Calculated properties

Formula & Symmetry & Case & Method & Remark & Result \\
\hline
InRhO3 & Pnma & - & HISS & - & calculated min. direct gap 3.389 eV \\
Al3Pt2Sr2 (100) surface & C2/m & slab thickness = 9.7 Å & PBEsol & - & surface energy 1.11 J/m² \\
Bi8Pd3Pt (0001) surface & R-3 & slab thickness = 11.7 Å & MS-PBEl & doubtful: it includes the strain energy of another functional's geometry & surface energy 0.74 J/m² \\
iron disilicide (FeSi2) & P4/mmm & Ir-for-Si substitution (Ir_Si), 1-in-16 replacement & optB86b-vdW & - & DOS within ~0.4 eV of EF 0.417 states/eV per atom \\
CaFe2SiP & - & (100) film, about 8 Å thick, with Sr for the outermost Ca & PBEsol & - & DOS within ~0.2 eV of EF 0.820 states/eV per atom; spin polarization ratio near the Fermi energy -35.75 %; maximum local spin moment 1.536 μ_B \\
Ca2PN3 & Cmce & (001) surface, 5.6 Å film & r2SCAN & - & surface energy 1.29 J/m² \\
FeGaMn2 & P4/mmm & neutral Ga vacancy (V_Ga), supercell size: 32 atoms & PBEsol+DMFT & - & largest screened d-shell local moment in the paramagnetic phase 2.545 μ_B; maximum short-time (τ = 0) d-shell moment 3.011 μ_B \\
Sc3RuCoGa4 & P3 & neutral Co interstitial, 27-atom cell, from the pure elements & optB88-vdW & doubtful: it includes the strain energy of another functional's geometry & E_f 1.74 eV \\